First-principles data

Experimentally, Zr3Al (Pm-3m) has a Young's modulus of 135 GPa (L1_2). revTPSS predicts that cubic Zr3Al (space group Pm-3m) has an aggregate shear modulus of 59.9 GPa, an isotropic modulus of elasticity E of 151 GPa, a Poisson coefficient ν in the isotropic approximation of 0.263, a C11 of 156 GPa, a C12 of 81.6 GPa and a C13 of 81.6 GPa.